First-principles data

Compound	System	Theory	Remark	Infrared band strength per cell for out-of-plane polarisation [km/mol]
(101)-oriented alpha-cristobalite SiO2 with 4.9 Q3 Si-OH surface sites per nm²	band of the Hf-O stretch of O bonded to Hf and La (mixed with the Si-O stretch of OH bonded to Hf and Si; one mode per cell) at the reacting site after the step La-O-H* + HfCl4 → La-O-HfCl3* + HCl (earlier: LaCp3 binds at O-H and loses Cp as CpH, then H2O replaces the grafted group's Cp with OH, releasing CpH (twice)), slab model with a cell area of 1.6 nm²	r2SCAN+rVV10	not checked against measurements; the product may have lower forms	0.4